Simulation summary

1. a free-standing (100) film of 3 cation layers cut from tetragonal (P42/nmc) HfO2, indexed on a 3.6 × 3.6 × 5.2 Å cell, bare: r²SCAN+rVV10 (remark: not checked against measurements; the film left that phase as it relaxed, and what it became depends on the search) mean bond length of oxygen with 2 cation neighbours on the face of lower vacuum level E_vac 1.96 Å, average Bader charge of 2-fold cation-coordinated oxygen at the lower-vacuum-level surface -1.24 e, mean bond length of oxygen with 3 cation neighbours on the face of lower vacuum level E_vac 2.11 Å, average Bader charge of 3-fold cation-coordinated oxygen at the lower-vacuum-level surface -1.33 e
2. free-standing ZrO2 slab (parent phase: polar orthorhombic Pca21, orientation: (011), cation layers: 10), polar axis: c, adsorbates: none: r²SCAN+rVV10 (remark: not checked against measurements; it may have no barrier to the lower form; only metastable) mean bond distance from O to its 2 nearest-neighbor cations at the surface the polarization points away from 2.01 Å, average partial charge (Bader) of O with cation coordination number 2 at the negative polar surface -1.25 e, mean bond distance from O to its 3 nearest-neighbor cations at the surface the polarization points away from 2.12 Å, average partial charge (Bader) of O with cation coordination number 3 at the negative polar surface -1.32 e